DFT results

When HBO<sub>2</sub> (No. 1) is calculated with DFT-r2SCAN, the maximum thickness-extensional electromechanical coupling k_t² is 16.2 %, the highest longitudinal piezoelectric charge constant is 8.8 pC/N, the piezoelectric coefficient e<sub>33</sub> along the direction of its maximum is 1.42 C/m2, the maximum e<sub>31</sub>,f is 1.95 C/m2, the g<sub>33</sub>,max is 132.3 mV m/N and the maximum energy harvesting figure of merit e<sub>31</sub>,f²/ε is 58.0 GPa.